Within scalar-relativistic r2SCAN, a two-atom system of uncharged Al and Zn in free space (for the lowest-energy unrestricted determinant found) is found to have an expectation value of the total spin-squared operator S² at r = 1.1 Å of 3.75, an expectation value of the total spin-squared operator S² at r = 1.2 Å of 3.75, an expectation value of the total spin-squared operator S² at r = 1.3 Å of 3.76, an expectation value of the total spin-squared operator S² at r = 1.4 Å of 3.76, an expectation value of the total spin-squared operator S² at r = 1.5 Å of 3.76 and an expectation value of the total spin-squared operator S² at r = 1.6 Å of 0.76.

Within rev-vdW-DF2, CH₃C(CH)NCH adsorbate on CoSi₂(111), Si-terminated is found to have a Bader charge on the adsorbate (net) of -1.96 e, a work-function difference between the surface with and without the adsorbate, one adsorbate per 1.12 nm² of -0.76 eV and a highest-frequency harmonic mode of the adsorbate of 3043 cm⁻¹.

The reaction HfCp2Cl2 → Hf(C5H5)2Cl* + Cl* (HfCp2Cl2 = dichlorobis(cyclopentadienyl)hafnium) at a full inhibitor layer of bis(dimethylamino)dimethylsilane (bound by SiMe2(NMe2)2 → SiC4H12N* + C2H6N*; 1.3 per nm²) on pristine W(110) (supercell area 1.48 nm², p_gas = 10 Pa) was studied in transition-state theory on rev-vdW-DF2//r2SCAN+rVV10 (remark: not checked against measurements; a product has no bond to the surface, and might desorb; its electronic state is in doubt; the inhibitors move aside, over an unknown barrier; the product can fall back, so it assumes a further step that takes 1 s; with estimated vibrations), where its log10 of the site-normalised net rate (s⁻¹) at 150 °C, parallel reactions not considered equals -22.1, its log10 of the site-normalised net rate (s⁻¹) at 250 °C, parallel reactions not considered equals -20.7 and its log10 of the site-normalised net rate (s⁻¹) at 350 °C, parallel reactions not considered equals -19.8.

the protolytic equilibrium [PtCl₃(OH)(H₂O)₂] ⇌ [PtCl₃(OH)₂(H₂O)]⁻ + H⁺ in aqueous medium was studied in r2SCAN-D4/SMD//B3LYP-D4 with 12 explicit outer waters (remark: the same calculation in ωB97M-V/SMD missed its lab check; the method's mean absolute error on like measurements is 2.6 log units; a species may have a lower form), where its pKa (25 °C) equals 2.2.

Within HSE06 ΔSCF on r2SCAN geometries, an O atom (of a hydroxyl; neighbours Ga at 1.95 Å (which has 4 O), Zn at 2.19 Å (4 O), In at 2.39 Å (6 O); H at 0.972 Å; 0.97 Å from the defect) at interstitial H (charge -1; as a hydroxyl; nearest metals In at 2.5 Å, Ga at 2.5 Å, Ga at 2.6 Å, Zn at 2.6 Å and In at 3.1 Å) in a-InGaZnO₄ (low density, 5.53 g/cc) (remark: a learned potential made the glass; metals trap two of the electrons, and in HSE06 such forms are almost never as stable as charge +1; includes a lasting rearrangement of the glass; without the cell's charged background, about 0.2 eV higher per unit of positive charge) is found to have an O 1s core-level shift (CLS) from the mean O binding energy in the pristine film of 1.83 eV.

Within LDA on r2SCAN+rVV10 geometries, the 180° domain wall on (010) in polar orthorhombic (Pca21) Hf0.125Zr0.875O2 (with the tetragonal pattern kept and the polar layers in register, one random arrangement of 216 sites) (remark: not checked against measurements; a lower form on the path isn't counted) is found to have an areal energy density of the domain wall of 362 mJ/m² and a mean barrier for the wall to move one step, held flat (with oxygen staying in its cation tetrahedron) of 12 mJ/m².

Within LDA on r2SCAN+rVV10 geometries, the W-for-Nb substitution at a (11-20)-plane 180° domain wall in the R3c phase of LiNbO₃ (Y wall, defect charge +1, fractional position (0.5, 0.5, 0.5) in the non-polar parent's rhombohedral cell, areal density one defect per 82 Å²) (remark: not checked against measurements) is found to have a pristine-wall migration barrier for the same area of wall of 0.141 eV.

Within ωB97M-V//ωB97X-D3(BJ), the gas-phase dissociation GeMe3(StBu) → GeMe3 + StBu (remark: not checked against measurements) is found to have a bond dissociation energy at 0 K of 3.39 eV.